- gaseous S(OH)(OEt), name: ethoxo(hydroxo)sulfur: binary-encounter-Bethe (BEB) theory on G0W0 levels//ωB97X-D3(BJ) (remark: not checked against measurements) Maxwellian electron-impact ionization rate coefficient at Te = 2 eV 3.3e-16 m³/s, Maxwellian electron-impact ionization rate coefficient at Te = 3 eV 2.5e-15 m³/s, Maxwellian electron-impact ionization rate coefficient at Te = 5 eV 1.6e-14 m³/s, Maxwellian electron-impact ionization rate coefficient at Te = 10 eV 8.5e-14 m³/s
- amorphous indium gallium oxide with an atomic In:Ga ratio of 1:5, O atom (bonded to 1 In and 2 Ga; 2.97 Å from the defect) at an O vacancy (charge 0; the missing O was bonded to 1 In and 2 Ga; nearest metals Ga at 1.4 Å, In at 2.0 Å, Ga at 2.7 Å, Ga at 2.9 Å and Ga at 3.3 Å): r²SCAN (remark: such values missed their lab check; a learned potential made the glass; the sign means little, as η is near 1) oxygen-17 quadrupolar coupling C_Q -4.07 MHz, quadrupolar asymmetry parameter ηQ 0.92
- single Ti adatom on Cu(110) with both in-plane lattice constants reduced by 1.5%: transition-state theory on r2SCAN+rVV10 (remark: not checked against measurements) adatom hop rate per path along the easy diffusion direction at 25 °C 7.4e+08 s⁻¹, adatom hop rate per path along the easy diffusion direction at 100 °C 3.9e+09 s⁻¹, adatom hop rate per path along the easy diffusion direction at 250 °C 2.5e+10 s⁻¹, adatom hop rate per path along the easy diffusion direction at 400 °C 7.2e+10 s⁻¹
- hexagonal lanthanum(III) oxide, N substituting for O complexed with Ge substituting for La, O site (4 × La, 2.37–2.45 Å), q = +2: r²SCAN q_Bader(La) for one atom 3.3 Å from the defect center 2.12 e, q_Bader(La) for one atom 3.4 Å from the defect center 2.09 e, q_Bader(O) for one atom 3.5 Å from the defect center -1.38 e, q_Bader(O) for one atom 3.6 Å from the defect center -1.38 e, q_Bader(O) for one atom 3.7 Å from the defect center -1.44 e, q_Bader(La) for one atom 3.9 Å from the defect center 2.11 e
- 3C-carborundum (F-43m, cubic), vanadium substituting for Si, 3C polytype, charge -1, spin 1, about Td symmetry, nucleus: Si with 4 C at 1.89 Å, 5.34 Å from the atom with the most spin, mean of 12 alike: r2SCAN on HSE06 geometries (remark: the isotropic part lacks core polarization) isotropic HFCC of ²⁹Si -0.75 MHz, ²⁹Si anisotropic HFCC A_aniso (A∥ = A_iso + 2A_aniso) -0.08 MHz
- amorphous mixed oxide of indium, gallium and zinc in the atomic proportions 1:2:1, O atom (neighbours Ga at 1.77 Å (which has 3 O), Zn at 1.98 Å (4 O), In at 2.10 Å (5 O); 3.03 Å from the defect) at an O vacancy (charge 0; the missing O was bonded to 1 In and 2 Ga; nearest metals Ga at 1.6 Å, In at 1.9 Å, Ga at 2.4 Å, Zn at 2.8 Å and In at 3.6 Å): r2SCAN with half a core hole (remark: such values missed their lab check; a learned potential made the glass) change in oxygen K-edge X-ray absorption onset energy from that of the same atom without the defect 0.01 eV, O K-edge NEXAFS centroid shift referenced to the same atom without the defect 0.00 eV
- amorphous mixed oxide of indium, gallium and zinc in the atomic proportions 10:1:1, O atom (neighbours In at 2.13 Å (which has 4 O), In at 2.21 Å (5 O), In at 2.38 Å (6 O), In at 2.40 Å (5 O); 2.5 Å from the defect) at an O vacancy (charge +2; the missing O was bonded to 4 In; nearest metals In at 2.3 Å, In at 2.5 Å, In at 2.5 Å, In at 3.1 Å and In at 3.6 Å): r2SCAN with a full core hole (remark: such values missed their lab check; a learned potential made the glass) change in oxygen K-edge X-ray absorption onset energy from that of the same atom without the defect -0.09 eV, O K-edge NEXAFS centroid shift referenced to the same atom without the defect -0.31 eV
- the reaction SiH2Cl2* → SiH2Cl* + Cl* on Si-terminated NiSi2(111) precovered with 8.7 Cl per nm², 1.15 nm² cell: rev-vdW-DF2 (remark: this method missed its lab check on clean surfaces' barriers; the surface itself rearranges; the barrier may be too high, as the path starts above the reactants' lowest state; the layer rearranges into a higher form than its reference, and a lower one may exist) activation barrier relative to the adsorbed reactant 3.06 eV
- IrSi (Pnma), Zn migration by the vacancy mechanism, on Si's site, paired with a vacancy of Si, axes b < a < c: r²SCAN Bader charge on Zn in the most stable configuration 0.50 e, m_Zn, lowest-energy state 0 μ_B, defect-induced volume change upon relaxation, lowest-energy state -2.1 Å³, closest Zn-Ir contact in the lowest-energy structure 2.54 Å, closest Zn-Si contact in the lowest-energy structure 2.62 Å
- second transition state in the aqueous cleavage of the Si-H bond of Si(SiH3)3-H (a cluster model of silicon) by OH⁻, 4 further explicit waters, etchant at 1 mol/L, associative path; at this point: Si-H breaks and H transfer: ωB97M-V/SMD//B3LYP-D4 WBI(Si–H_leaving) 0.14, charge of the central Si in Knizia's intrinsic atomic orbital scheme 0.47 e, IAO charge on the leaving H -0.28 e
- interstitial H near the interface of orthorhombic HfO2(100) on amorphous Al2O3, 3.6 Å into the amorphous Al2O3 from interface 1, bonded to 1 O at charge +1, bonded to 2 Al at charge -1: HSE06 (remark: one site in one model; includes a wider rearrangement of the stack; this method missed its lab check) Et − EV (+1/-1, o-HfO2) 4.02 eV, depth of the (+1/-1) trap level below the conduction band edge of orthorhombic HfO2 2.01 eV, thermodynamic transition level ε(+1/-1) relative to the valence band maximum of amorphous Al2O3 3.58 eV, (+1/-1) charge transition level below the CBM of amorphous Al2O3 1.86 eV
- dried amorphous SiO2, with strained, exposed Si and 1.4 free OH per nm², O atom (bonded to O, and to Si of the surface) of intact adsorbed O3, coverage 0.69 per nm²: r2SCAN ΔSCF on r2SCAN+rVV10 geometries (remark: its lab check passed, but had no case like this; one small patch, and a learned potential made the glass; the surface is metastable, as it has a lower form; less sure, as electrons probably drifted into a level that the hole pulls down) O 1s BE (vs. E_vac of the adsorbate-free surface, one-point calibration to experiment) 538.75 eV, oxygen 1s core-electron binding energy shift (ΔCEBE) from the same level in the substrate 0.58 eV, screening component of the substrate-referenced oxygen 1s binding-energy shift -1.50 eV
- cluster of 2 Sb atoms on the bare ZrN(100) surface, adsorption only, no surface reaction: PBEsol (remark: the same calculation in r2SCAN+rVV10 missed its lab check; the program warned about an electronic state) energy of the heaped or upright form relative to the flat-lying form 1.36 eV
- O vacancy next to 2 substitutional N on 2 neighboring O sites, near the interface of amorphous La2O3 on amorphous SiO2, in the amorphous La2O3, 1.8 Å away from interface 1: HSE06 (remark: one site in one model; involves a charge at which two N have bonded as N2 or its anion; the defect moves or rebonds away from this site) spin-only total magnetic moment of the supercell, charge state +1 1 μ_B, maximum Hirshfeld spin moment on a single atom (La), charge state +1 0.23 μ_B
- amorphous In-Ga oxide (In:Ga = 3:1), 54 In atoms, defect-free, quenched sample 5: r2SCAN with semicore states (remark: such values missed their lab check, which had only other elements; a learned potential made the glass) avg. ¹¹⁵In QCC magnitude (C_Q, all sites) 212 MHz, mean absolute ¹¹⁵In quadrupolar coupling constant C_Q over the 16 sites coordinated by 5 O atoms 235 MHz, mean absolute ¹¹⁵In quadrupolar coupling constant C_Q over the 34 sites coordinated by 6 O atoms 203 MHz, mean absolute ¹¹⁵In quadrupolar coupling constant C_Q over the 3 sites coordinated by 7 O atoms 160 MHz
- hydroxylated m-HfO2(001) slab with 7.6 bridge-bonded OH per nm² of surface, surface Hf atom (bonded to 6 O, and to O of the adsorbate; 1.1 Å below the adsorbate-free surface's top heavy atom) beside intact adsorbed H2O, surface coverage 0.95 nm⁻²: PBEsol ΔSCF on r2SCAN+rVV10 geometries (remark: its lab check passed, but had no case like this; less sure for a transition metal in a compound) hafnium 4f7/2 core-electron binding energy shift (ΔCEBE) from the same level in the substrate 0.10 eV